Computed values

Cd2Mg3ZnTe6 (space group P1)
functional: DFT-PBEsol
formation energy: -0.60 eV atom⁻¹

BaSrZnSeO6 (space group F-43m)
functional: PBEsol+D3(BJ)
formation energy: -1.97 eV atom⁻¹

Zr2P2S (space group I4/mmm)
functional: DFT-r2SCAN
formation energy: -1.12 eV atom⁻¹

YSeO (space group Cmce)
functional: DFT-HSE06
formation energy: -2.70 eV atom⁻¹